Simulation summary

r2SCAN predicts that substitutional Al on the Ni site at the 52.2° Σ75 (3 4̄ 0)/(2 1̄1 10) asymmetric grain boundary in CsCl-type NiAl (lowest arrangement found, 3.25 antisite atoms per nm²) (remark: not checked against measurements) has a segregation energy from a substitutional site in bulk NiAl (negative if bound) (mean per antisite atom) of -1.39 eV.